DFT results

## Al2CGeZn (space group P3m1), at 8 GPa
PBE results
calculated bandgap: 0.00 eV

## ordered SrHf0.5Ti0.5O3 (space group P4/mmm), +1.5% uniaxial strain along [100]
PBE results
directional harmonic mean hole mass ⟨1/mh*⟩⁻¹: 1.262 m0

## Hg2MgSeTe2 (space group I-4m2)
SevenNet-l3i5 (machine-learned potential) results
E_form: -0.41 eV atom⁻¹

## WC-type CTa, at 3 GPa
PBEsol results
incompressibility: 323 GPa
measured: CTa (Fm-3m) at ambient pressure: bulk modulus 330 GPa

## Ta-Ga-Sn compound Ta6GaSn (space group P-6m2)
PBE results
average volume per atom: 18.4 Å^3/atom

## scandium chloride ScCl (space group R-3m)
LDA results
density of states N(E) averaged over approximately EF ± 0.2 eV: 1.759 states/eV per atom
mean carrier speed at the Fermi energy: 0.910 10⁵ m/s

## molybdenum silicide Mo2Si (space group I4/mcm)
PBEsol results
ρ: 8.541 g/cc
average nearest-neighbor distance: 2.512 Å
lattice constant a: 5.910 Å
c lattice constant: 4.898 Å
average of the 15 shortest interatomic distances from the Mo site: 2.900 Å

## Cu-Co-Pt-Ni compound Cu4CoPtNi2 (space group P4/mmm)
PBE results
remark: doubtful: it includes the strain energy of another functional's geometry
E_form: 0.06 eV atom⁻¹

## FeI2 (space group P-3m1), +1% biaxial strain in the (0001) plane
rev-vdW-DF2 results
average volume per atom: 30.4 Å^3/atom

## B4N3P (space group R-3m), +1.5% shear strain between [1-100] and [11-20]
PBE+D3(BJ) results
remark: doubtful
directional harmonic mean hole mass ⟨1/mh*⟩⁻¹: 1.038 m0

## sodium lithium fluoride NaLi2F3 (space group Immm), at 4.5 GPa
SevenNet-l3i5 (machine-learned potential) results
average volume per atom: 9.4 Å^3/atom

## ISbSe (space group Pnma), +0.5% uniaxial strain along [100]
r2SCAN+D3(BJ) results
remark: doubtful: it includes the strain energy of another functional's geometry
ΔE vs. the undeformed cell: -0.591 meV per atom

## AsNPSb (space group P3m1)
PBE+D3(BJ) results
ρ: 4.957 g/cc
average nearest-neighbor distance: 2.293 Å
lattice constant a: 3.567 Å
c lattice constant: 7.349 Å
average of the 3 shortest interatomic distances from the As site: 2.063 Å

## ReMoO5 (space group Cc), at 8 GPa
r²SCAN results
remark: doubtful: the average over energy may be far from the value at the Fermi level itself, and can even change the other way
density of states N(E) averaged over approximately EF ± 0.4 eV: 0.361 states/eV per atom

## hexagonal delafossite CuO2Sc, +2.4% biaxial strain in the (10-10) plane
PBEsol results
remark: without LO-TO splitting
ω_max(Γ): 689 1/cm

## LaPO4 (space group Cmcm)
SevenNet-0 (machine-learned potential) results
minimum optical phonon frequency ω_min at the Γ point (imaginary modes negative): -599.3 1/cm

## rock-salt NV
GFN1-xTB (tight binding) results
vL (polycrystal): 5.829 km/s
isotropic aggregate VS: 2.653 km/s
Debye characteristic temperature from elastic data: 439.7 K
measured: Debye temperature 420 K (B1, calorimetric, computed per mole of metal atoms only, low-temperature specific heat)

## AlAs4In5P2 (space group Pm), -1.6% biaxial strain in the (001) plane
PBE results
lattice constant a: 7.279 Å
lattice parameter b: 4.188 Å
c lattice constant: 10.54 Å
ρ: 4.976 g/cc
average nearest-neighbor distance: 2.552 Å
shortest As–neighbor distance in the first coordination shell: 2.483 Å

## ordered Hf0.5Ti0.5RuO4 (space group P2/m), +2.4% uniaxial strain along [100]
PBEsol results
average volume per atom: 11.0 Å^3/atom

## Al4NPAs2 (space group R3m), at 9 GPa
GFN1-xTB (tight binding) results
average volume per atom: 17.5 Å^3/atom

## BiAlAsSb (space group R3m)
WC results
density of states N(E) averaged over approximately EF ± 0.2 eV: 0.516 states/eV per atom
mean carrier speed at the Fermi energy: 9.668 10⁵ m/s

## Fe-Ru-Cd compound Fe2RuCd (space group Fm-3m)
PBEsol results
magnetization M: 1.62 Bohr magnetons per atom

## Ti-Ag compound Ti2Ag (space group I4/mmm), +2% biaxial strain in the (001) plane, other dimensions held
PBEsol results
density of states N(E) averaged over approximately EF ± 0.2 eV: 0.661 states/eV per atom
mean carrier speed at the Fermi energy: 3.458 10⁵ m/s
ΔE vs. the undeformed cell: 9.963 meV per atom
average in-plane stress (tensile positive): 4.661 GPa

## 4H-CSi, -2.4% biaxial strain in the (0001) plane
PBE results
directional harmonic mean hole mass ⟨1/mh*⟩⁻¹: 0.739 m0
measured: unstrained CSi (4H, P63mc): hole mass 1 m_e (density-of-states)